{"compound": "orthorhombic BaNiInO4", "space_group": "Pnma", "method": "r²SCAN+U", "formation energy from the elements [eV per atom]": -1.93}
{"compound": "triclinic AgMoPO4F2", "space_group": "P-1", "method": "r²SCAN+rVV10", "formation energy from the elements [eV per atom]": -2.11}
{"compound": "rhombohedral AgSnTe2", "space_group": "R-3m", "method": "r²SCAN+rVV10", "formation energy from the elements [eV per atom]": -0.21}
{"compound": "Pt2O3", "space_group": "Cmc21", "method": "r²SCAN", "formation energy from the elements [eV per atom]": -0.53}
{"compound": "tetragonal Th11Os14Ta4B2O20", "space_group": "I4/mmm", "method": "r²SCAN", "formation energy from the elements [eV per atom]": -2.54}
{"compound": "monoclinic Cu2Ni3S4", "space_group": "P2_1/c", "method": "r²SCAN+rVV10", "formation energy from the elements [eV per atom]": -0.35}
{"compound": "orthorhombic Co2Rh", "space_group": "Pnma", "method": "GGA-PBEsol", "formation energy from the elements [eV per atom]": 0.06}
{"compound": "monoclinic WMo2N", "space_group": "C2/m", "method": "r²SCAN", "formation energy from the elements [eV per atom]": -0.18}
{"compound": "triclinic SrTi2H6", "space_group": "P-1", "method": "r²SCAN", "formation energy from the elements [eV per atom]": -0.53}
{"compound": "SrIn2RuO6", "space_group": "P21", "method": "r²SCAN", "formation energy from the elements [eV per atom]": -1.83}
{"compound": "triclinic NiNb2N4", "space_group": "P-1", "method": "r²SCAN", "formation energy from the elements [eV per atom]": -0.61}
{"compound": "rhombohedral Pr2IrPt3", "space_group": "R-3m", "method": "r²SCAN", "formation energy from the elements [eV per atom]": -1.01}
{"compound": "rhombohedral ScZr4Ti3Fe16", "space_group": "R3m", "method": "r²SCAN", "formation energy from the elements [eV per atom]": -0.21}
{"compound": "Cu2VO5", "space_group": "P-1", "method": "r²SCAN", "formation energy from the elements [eV per atom]": -1.48}
{"compound": "hexagonal Zn2TiWN4", "space_group": "P6_3/mmc", "method": "r²SCAN", "formation energy from the elements [eV per atom]": -0.70}
{"compound": "triclinic PdHf2O5", "space_group": "P-1", "system": "no spin", "method": "r²SCAN", "formation energy from the elements [eV per atom]": -2.84}
{"compound": "orthorhombic Ti2TaN2", "space_group": "Cmce", "method": "r²SCAN", "formation energy from the elements [eV per atom]": -1.56}
{"compound": "orthorhombic Ti4In3B2", "space_group": "Pmmm", "method": "r²SCAN", "formation energy from the elements [eV per atom]": -0.49}
{"compound": "triclinic CrSn3P4", "space_group": "P-1", "method": "r²SCAN+rVV10", "formation energy from the elements [eV per atom]": -0.16}
{"compound": "triclinic NiGeO2", "space_group": "P1", "method": "HSE", "formation energy from the elements [eV per atom]": -1.17}
{"compound": "rhombohedral La3Th9Sb13Te3", "space_group": "R3", "method": "r²SCAN+rVV10", "formation energy from the elements [eV per atom]": -1.26}
{"compound": "orthorhombic ThCo2Tl", "space_group": "Pmma", "method": "r²SCAN", "formation energy from the elements [eV per atom]": -0.09}
{"compound": "orthorhombic Nb3Si", "space_group": "Pnma", "system": "no spin", "method": "r²SCAN", "formation energy from the elements [eV per atom]": -0.50}
{"compound": "V3In2Sn5", "space_group": "Amm2", "method": "r²SCAN", "formation energy from the elements [eV per atom]": -0.06}